DFT results

* tetragonal ordered MgCuAs$_{0.25}$P$_{0.75}$ (I4mm, tetragonal): GGA-PBEsol S-wave velocity of the polycrystalline material 3.031 km/s, Debye characteristic temperature from elastic data 407.4 K
* cubic Ti$_6$PdIn (Pm-3, cubic): HSE (remark: doubtful: it includes the strain energy of another functional's geometry) heat of formation -0.24 eV atom⁻¹
* ScAlPAs (Cc): HSE computed bandgap 2.01 eV
* tetragonal SrCuZnGa$_2$ (I-4m2, tetragonal), lattice parameters set to SrAuZnGa$_2$ values: rVV10 density of states within about 0.2 eV of the Fermi energy 0.496 states/eV per atom
* K2ScRuO6 (potassium scandium ruthenium oxide) (Fm-3m): PET-OMAD-S (machine-learned potential) (remark: without LO-TO splitting) maximum zone-center phonon frequency (no LO-TO splitting) 819 cm-1
* cinnabar-type mercury selenide: mBEEF computed E$_g$ (direct) 1.206 eV [expt.: HgSe (F-43m): band gap = 0.0 eV (zero-gap material)]
* monoclinic GaGe$_3$C$_3$N (Pm, monoclinic): GGA-PBEsol (remark: without LO-TO splitting) maximum zone-center phonon frequency (no LO-TO splitting) 769 cm-1
* palladium (Pd), ε$_{biax}$ = +1.5% in the (111) plane, all other strains zero: HSE density of states within about 0.2 eV of the Fermi energy 1.533 states/eV per atom, ⟨v$_F$⟩ 3.661 10⁵ m/s
* WRuIr2 (P4/mmm), on the lattice of WRuNi2: vdW-DF-cx density of states within about 0.2 eV of the Fermi energy 0.443 states/eV per atom, ⟨v$_F$⟩ 6.253 10⁵ m/s
* LaCuAlSi2 (I4mm): r²SCAN average volume per atom 18.4 Å3/atom
* monoclinic Cd$_3$NCl$_2$I (Pm, monoclinic): HSE (remark: doubtful) direction-averaged hole mass m$_h$ (harmonic mean) 0.502 m0
* tetragonal CaCdF$_4$ (I4$_1$/amd, tetragonal): r²SCAN electron effective mass 0.53 m0
* monoclinic Cu$_2$CdSiSSe$_3$ (Cm, monoclinic): r²SCAN lowest zone-center optical phonon frequency (negative if imaginary) 49.71 cm-1
* orthorhombic IrGa (Pnma, orthorhombic): r²SCAN density of states within about 0.4 eV of the Fermi energy 0.580 states/eV per atom, ω$_{max}$(Γ) of the simulation cell 231.8 cm-1
* trigonal TaNb$_3$CN$_3$ (P3m1, trigonal): optB86b-vdW (remark: doubtful: it includes the strain energy of another functional's geometry) heat of formation -0.68 eV atom⁻¹
* hexagonal NbCu$_2$Al (P6$_3$/mmc, hexagonal): SevenNet-0 (machine-learned potential) lowest zone-center optical phonon frequency (negative if imaginary) 94.93 cm-1
* RbAg2H2F (I4/mmm): SevenNet-l3i5 (machine-learned potential) (remark: without LO-TO splitting) maximum zone-center phonon frequency (no LO-TO splitting) 1502 cm-1
* tetragonal KIn$_2$ClBr$_2$ (I4/mmm, tetragonal): GGA-PBEsol Debye characteristic temperature from elastic data 139.2 K
* Na2Zn2PAs (P-6m2): PET-OMat-S (machine-learned potential) heat of formation -0.41 eV atom⁻¹
* trigonal CsPbO$_6$I (P312, trigonal): SevenNet-0 (machine-learned potential) elastic tensor component C$_{44}$ 8.36 GPa, isotropic Poisson ratio (VRH) 0.285, isotropic aggregate V$_P$ 3.101 km/s, S-wave velocity of the polycrystalline material 1.701 km/s, Debye characteristic temperature from elastic data 206.6 K
* RbAlC2O6 (R-3): r²SCAN electron effective mass 1.40 m0
* cubic Ag$_3$PoF (Pm-3m, cubic): PBEsol+SOC computed bandgap 0.00 eV
* NiAs-type SnCu (P63/mmc): GGA-PBEsol (remark: without LO-TO splitting) maximum zone-center phonon frequency (no LO-TO splitting) 236 cm-1
* monoclinic K$_2$ScSbS$_4$ (P2/m, monoclinic): r²SCAN crystallographic density D$_x$ 3.156 g/cm³, mean distance to the closest neighbouring atom 2.782 Å, cell length a 6.888 Å, lattice parameter b 3.927 Å, c 7.593 Å, conventional-cell β 107.0 degrees